Calculated properties

formula	symmetry	case	functional	remark	result
L12 TiPt3	Pm-3m, no. 221	-	HISS+SOC	-	lowest optical phonon at the zone centre (negative if imaginary) 108.4 cm⁻¹
Hf-W-Pt compound Hf2W3Pt	R-3m, no. 166	-	PET-OMat-S (machine-learned potential)	-	lowest optical phonon at the zone centre (negative if imaginary) 88.45 cm⁻¹
In2Al5P3As4	R3m	-3% uniaxial strain along [0001]	DFT-PBEsol	-	lowest optical phonon at the zone centre (negative if imaginary) 35.41 cm⁻¹; mean electronic relative permittivity 9.704; long-wavelength refractive index (mean over directions) 3.115
ilmenite-type ZnTiO3	R-3	+2.4% biaxial strain in the (0001) plane	DFT-PBEsol	-	lowest optical phonon at the zone centre (negative if imaginary) 126.4 cm⁻¹; mean electronic relative permittivity 5.987; long-wavelength refractive index (mean over directions) 2.447; birefringence (extraordinary less ordinary index) -0.288
mercury zinc telluride (HgZnTe2)	I-42d, no. 122	pressure: 1.5 GPa	DFT-r2SCAN	-	lowest optical phonon at the zone centre (negative if imaginary) 24.46 cm⁻¹
BaIrSiO6	P312, no. 149	+2% [11-20] uniaxial strain, lateral dimensions fixed	DFT-PBEsol	doubtful	lowest optical phonon at the zone centre (negative if imaginary) 79.08 cm⁻¹
copper aluminum silicide (CuAl6Si2)	P-62m, no. 189	-	DFT-PBEsol	-	lowest optical phonon at the zone centre (negative if imaginary) 121.8 cm⁻¹; resistivity from phonons at 300 K (in the basal plane) 13.05 μΩ cm; resistivity from phonons at 300 K (along c) 9.226 μΩ cm; electron-phonon coupling constant λ 0.521; electrons' mean free path at 300 K 8.995 nm
CaTiAu2Ge	I-4m2	-	PET-OMat-S (machine-learned potential)	-	lowest optical phonon at the zone centre (negative if imaginary) 62.82 cm⁻¹
thallium lithium cadmium oxide (TlLiCd3O4)	Cm, no. 8	-	DFT-HSE06	-	lowest optical phonon at the zone centre (negative if imaginary) -33.93 cm⁻¹
Ta-Ir compound TaIr7	Fm-3m, no. 225	-	GFN1-xTB (tight binding)	-	lowest optical phonon at the zone centre (negative if imaginary) 87.04 cm⁻¹
Sn2Si3C4Ge	R3m	at 4.5 GPa	DFT-PBEsol	-	lowest optical phonon at the zone centre (negative if imaginary) 62.41 cm⁻¹
CsSrCO3F	P-6m2, no. 187	-	SevenNet-l3i5 (machine-learned potential)	-	lowest optical phonon at the zone centre (negative if imaginary) 82.23 cm⁻¹
Ti3Sn	Pm-3m	+1% uniaxial strain along [111], other dimensions held	vdW-DF-cx	-	lowest optical phonon at the zone centre (negative if imaginary) 160.4 cm⁻¹
Cs2LiAlCl6	Fm-3m	-	vdW-DF-cx	-	lowest optical phonon at the zone centre (negative if imaginary) 63.38 cm⁻¹
zinc molybdenum oxide (Zn3MoO6)	R3, no. 146	under biaxial strain of -1% in the (0001) plane	DFT-PBEsol	-	lowest optical phonon at the zone centre (negative if imaginary) 61.71 cm⁻¹; mean electronic relative permittivity 6.423; long-wavelength refractive index (mean over directions) 2.534; birefringence (extraordinary less ordinary index) -0.081
K2H2Te	C2/c	-	MACE-MPA-0 (machine-learned potential)	-	lowest optical phonon at the zone centre (negative if imaginary) -211.5 cm⁻¹
Al6As5Sb	P3m1	-	DFT-PBEsol	-	lowest optical phonon at the zone centre (negative if imaginary) 37.53 cm⁻¹
Sr2MgSe3	P-3m1	-	DFT-r2SCAN	-	lowest optical phonon at the zone centre (negative if imaginary) 76.09 cm⁻¹; mean lattice thermal conductivity at 300 K 2.715 W/(m K); lattice thermal conductivity across the c axis at 300 K 2.330 W/(m K); lattice thermal conductivity along the c axis at 300 K 3.486 W/(m K); mean lattice thermal conductivity at 300 K with a single isotope of each element 2.757 W/(m K)
BaSrMgAs2	Cmc21	-	SG4	-	lowest optical phonon at the zone centre (negative if imaginary) 62.80 cm⁻¹
Ta-Al-Ru compound TaAlRu4	F-43m, no. 216	-	HISS	-	lowest optical phonon at the zone centre (negative if imaginary) -120.8 cm⁻¹
2H-Si	-	under biaxial strain of -1.5% in the (0001) plane	SCC-DFTB (tight binding)	-	lowest optical phonon at the zone centre (negative if imaginary) 124.5 cm⁻¹
AgCuSb	F-43m	-3% biaxial strain in the (001) plane	PET-OMAD-S (machine-learned potential)	-	lowest optical phonon at the zone centre (negative if imaginary) 94.61 cm⁻¹
γ-Ge3N4	Fd-3m, no. 227	-	DFT-HSE06	-	lowest optical phonon at the zone centre (negative if imaginary) 157.3 cm⁻¹
calcium gallium oxide (Ca3GaO)	Pm-3m, no. 221	(001)-plane biaxial strain: +1.6%, cell clamped out of plane	DFT-HSE06	doubtful	lowest optical phonon at the zone centre (negative if imaginary) 103.7 cm⁻¹
In2AlAs2Sb	I-4m2, no. 119	pressure: 1.5 GPa	DFT-PBEsol	-	lowest optical phonon at the zone centre (negative if imaginary) 34.86 cm⁻¹; mean lattice thermal conductivity at 300 K 7.900 W/(m K); lattice thermal conductivity across the c axis at 300 K 9.316 W/(m K); mean lattice thermal conductivity at 300 K with a single isotope of each element 7.917 W/(m K)
Ag2ZnSnS4	Pc	-	PET-MAD-S 1.6 (machine-learned potential)	-	lowest optical phonon at the zone centre (negative if imaginary) 28.81 cm⁻¹
Y4Se3SCl4	Fmm2	+0.75% shear strain between [100] and [001]	r²SCAN+D3(BJ)	-	lowest optical phonon at the zone centre (negative if imaginary) 62.73 cm⁻¹
indium gallium aluminum antimonide (In2GaAlSb4)	I-42m, no. 121	-	PET-MAD-S 1.6 (machine-learned potential)	-	lowest optical phonon at the zone centre (negative if imaginary) 49.51 cm⁻¹; mean lattice thermal conductivity at 300 K 13.20 W/(m K); lattice thermal conductivity across the c axis at 300 K 13.97 W/(m K); lattice thermal conductivity along the c axis at 300 K 11.66 W/(m K); mean lattice thermal conductivity at 300 K with a single isotope of each element 13.28 W/(m K)
zinc aluminum boride (ZnAl2B6)	P6/mmm, no. 191	-	DFT-PBEsol	-	lowest optical phonon at the zone centre (negative if imaginary) 159.5 cm⁻¹; resistivity from phonons at 300 K (in the basal plane) 4.580 μΩ cm; resistivity from phonons at 300 K (along c) 2.643 μΩ cm; electron-phonon coupling constant λ 0.290; electrons' mean free path at 300 K 36.20 nm
Ag2Au2SnPbO4	C2, no. 5	under biaxial strain of +0.5% in the (001) plane	DFT-PBEsol	-	lowest optical phonon at the zone centre (negative if imaginary) 26.24 cm⁻¹
Cr-Co compound CrCo5	P-62m, no. 189	with the lattice vectors of CrIr5	DFT-PBEsol	doubtful	lowest optical phonon at the zone centre (negative if imaginary) 90.50 cm⁻¹
Y3CoAl3Sn2	P-62m	-	DFT-PBEsol	-	lowest optical phonon at the zone centre (negative if imaginary) 107.8 cm⁻¹; resistivity from phonons at 300 K (in the basal plane) 29.39 μΩ cm; resistivity from phonons at 300 K (along c) 30.19 μΩ cm; electron-phonon coupling constant λ 0.201; electrons' mean free path at 300 K 10.13 nm